[r2SCAN+rVV10] NiPdF8 (C2), (110) surface, no spin (remark: may be polar): γ_surf = 0.62 J/m²
[r2SCAN] cubic IrCuBe2 (#225), (210) surface plane: γ_surf = 2.25 J/m²
[r2SCAN] MgNiIr4Zn2 (Pmm2), (001) surface: γ_surf = 1.74 J/m²
[PBEsol] cubic Ta3WNi2N (#227), (110) surface plane, without spin polarization: γ_surf = 3.27 J/m²
[r2SCAN+rVV10] Na2CdSe2 (Ibam), (141) surface: γ_surf = 0.46 J/m²
[r2SCAN] Ca3Ga3Ge2SbO14 (P321), (11-21) surface: γ_surf = 1.15 J/m²
[r2SCAN+rVV10] orthorhombic CsLa3SnTe3 (#59), (010) surface plane (remark: may be polar): γ_surf = 0.76 J/m²
[r2SCAN] orthorhombic SrScHf2N4 (#74), (001) surface plane: γ_surf = 1.02 J/m²
[r2SCAN] tetragonal HfCuAu (#129), (001) surface plane: γ_surf = 1.61 J/m²
[r2SCAN] orthorhombic HfIrZn (#63), (041) surface plane: γ_surf = 1.99 J/m²
[r2SCAN+rVV10] triclinic RbAgTe (#2), (10-1) surface plane: γ_surf = 0.28 J/m²
[PBEsol] orthorhombic LaCeNiCu2 (#63), (101) surface plane: γ_surf = 1.13 J/m²